First-principles data

| Formula | Space group | System | Functional | Result |
|---|---|---|---|---|
| I₃Y | R3̄, No. 148 | holes | r²SCAN+SOC | Seebeck coefficient (1e+18 cm⁻³ doping, 600 K) 629 μV K⁻¹; Seebeck coefficient (1e+19 cm⁻³ doping, 600 K) 432 μV K⁻¹; Seebeck coefficient (1e+20 cm⁻³ doping, 600 K) 245 μV K⁻¹; Seebeck coefficient (1e+21 cm⁻³ doping, 600 K) 90 μV K⁻¹ |
| O₈Sn₃Zn₂ | C2/m, No. 12 | electrons | r²SCAN+SOC | Seebeck coefficient (1e+18 cm⁻³ doping, 600 K) -404 μV K⁻¹; Seebeck coefficient (1e+19 cm⁻³ doping, 600 K) -214 μV K⁻¹; Seebeck coefficient (1e+20 cm⁻³ doping, 600 K) -71 μV K⁻¹ |